{"formula": "non-crystalline Al2O3 with 7.2 surface OH groups per square nanometer", "case": "reaction [C8H11O2Si]* + Mo(CO)6 → [C8H11O2Si]Mo(CO)5* + CO at a full inhibitor layer of trimethoxy(phenyl)silane (bound by SiPh(OMe)3 + H* → SiC8H11O2* + CH4O; 1.8 per nm²), less one molecule per cell,, 1.11 nm² cell, gas at 10 Pa", "xc": "transition-state theory on optB88-vdW//r2SCAN+rVV10", "remark": "not checked against measurements; one patch of a glass that a learned potential made; the slab has a lower form; with estimated vibrations", "log10 of the site-normalised net rate (s⁻¹) at 150 °C, parallel reactions not considered": -6.9, "log10 of the site-normalised net rate (s⁻¹) at 250 °C, parallel reactions not considered": -5.7, "log10 of the site-normalised net rate (s⁻¹) at 350 °C, parallel reactions not considered": -4.8}
{"formula": "methylated a-SiO2 (SiOCH model) with 2.8 Si-CH3 and 1.4 OH per nm²", "case": "reaction O-[C3H9Si]* + Si(OH)(OtBu)3 → O-Si(OtBu)3* + [C3H9Si]OH (Si(OH)(OtBu)3 = tris(tert-butoxy)(hydroxy)silane) at a full inhibitor layer of (dimethylamino)trimethylsilane (bound by SiMe3(NMe2) + H* → SiC3H9* + C2H7N; 0.7 per nm²), 1.45 nm² cell", "xc": "HSE06-D3(BJ)//r2SCAN+rVV10", "remark": "not checked against measurements; one patch of a glass that a learned potential made; the slab may have a lower form", "E(adsorbed products) − E(separated reactants) [eV]": -0.93, "reaction energy from the separated reactants to the separated products [eV]": -0.31}